{"formula": "Ca5 S4 Se1", "sg": "C2/m, #12", "xc": "r²SCAN", "a [Å]": 13.49, "length of lattice vector b [Å]": 4.067, "c [Å]": 9.967, "theoretical density [g/cc]": 2.844, "mean nearest-neighbour (NN) spacing [Å]": 2.849, "conventional unit cell angle β [deg]": 119.5}
{"formula": "Pd2 Pt6 Si1", "sg": "Immm, #71", "xc": "r²SCAN", "a [Å]": 3.900, "length of lattice vector b [Å]": 8.239, "c [Å]": 8.335, "theoretical density [g/cc]": 17.50, "mean nearest-neighbour (NN) spacing [Å]": 2.701, "smallest first-neighbour distance of silicon [Å]": 2.709}